DFT results

compound, system, theory, remark, passivation reaction energy (negative if exothermic) exchanging atoms with Cl2 molecules (Fermi level at mid-gap of amorphous HfO2) [eV], "passivation reaction energy (negative if exothermic) from HCl, releasing 1/2 H2 (Fermi level at mid-gap of amorphous HfO2) [eV]"
defect complex of an oxygen vacancy and an added chlorine atom near the a-HfO₂/a-SiO₂ heterointerface, 5.5 Å into the amorphous HfO2 from interface 1, HISS, one site in one model; a lower structure may be missing; not checked against measurements, -1.86, -0.84